Formula	Space group	Theory	Mean electron effective mass [m_e]
B4As3P	P-43m	r2SCAN meta-GGA	0.30
Hg2Be3S5	R3m	HSE06 hybrid DFT	0.25
RbCs2K2F5	C2/m	DFT (PBEsol)	0.46
BaSrTa4O12	P2/m	optB88-vdW	0.97